crystal  space group  theory  result  experimental value
InMgO₂  R3̄m  r2SCAN+U  density 5.29 g/cm³; energy above competing phases 480 meV/atom; states at Fermi level 0.15 per eV per atom  -
Sn₃Pd₂CoTe₃  Pca2₁  r2SCAN  density 8.20 g/cm³; energy above competing phases 48 meV/atom; cohesive energy 3.59 eV/atom; states at Fermi level 0.29 per eV per atom  -
ZnHoPO  P6₃mc  r2SCAN  density 7.09 g/cm³; energy above competing phases 13 meV/atom  -
CaB₂O₄  Pbcn  r2SCAN  density 2.72 g/cm³; energy above competing phases 17 meV/atom; cohesive energy 6.58 eV/atom  density 2.7 g/cm³ (orthorhombic)
Ta₄Mg₅O₁₅  P1  PBEsol  density 6.86 g/cm³; energy above competing phases 39 meV/atom  -
TcLiP  P4/nmm  PBEsol  density 4.96 g/cm³; energy above competing phases 91 meV/atom; states at Fermi level 0.52 per eV per atom  -
W2SiB2  Pmmn  r2SCAN  density 12.96 g/cm³; energy above competing phases 146 meV/atom; cohesive energy 6.80 eV/atom; states at Fermi level 0.33 per eV per atom  -
BiSbO3(SeO4)  R-3  r2SCAN+rVV10  density 6.06 g/cm³; cohesive energy 3.96 eV/atom  -
MgCuSi₂O₆  P2₁/c  r2SCAN  density 3.75 g/cm³; energy above competing phases 23 meV/atom; cohesive energy 5.77 eV/atom  -
MgSe  Pa3̄  r2SCAN+rVV10  density 3.57 g/cm³; energy above competing phases 126 meV/atom; cohesive energy 3.61 eV/atom  MgSe (phase not stated): density 4.268 g/cm³, cohesive energy 662 kJ/mol (heats of formation)
Pt₈Sc  I4/mmm  r2SCAN  density 19.13 g/cm³; energy above competing phases -16 meV/atom; cohesive energy 6.01 eV/atom; states at Fermi level 1.04 per eV per atom  -
Ge2NbF9  P-3c1  r2SCAN+rVV10  density 3.72 g/cm³; energy above competing phases 31 meV/atom; cohesive energy 4.67 eV/atom  -
Ta₃Tl₂HS₆  P6₃/mcm  r2SCAN+rVV10  density 7.94 g/cm³; energy above competing phases 5 meV/atom; cohesive energy 5.23 eV/atom; states at Fermi level 0.18 per eV per atom  -
Ti₆N₅  C2/m  PBEsol  density 5.33 g/cm³; energy above competing phases -37 meV/atom; states at Fermi level 0.44 per eV per atom  -
La₂₃RuO₄₈  Pm  r2SCAN  density 6.09 g/cm³; energy above competing phases 68 meV/atom; cohesive energy 6.24 eV/atom  -
monoclinic Nb₆C₅  -  r2SCAN  density 7.63 g/cm³; energy above competing phases -65 meV/atom; cohesive energy 7.67 eV/atom; states at Fermi level 0.36 per eV per atom  -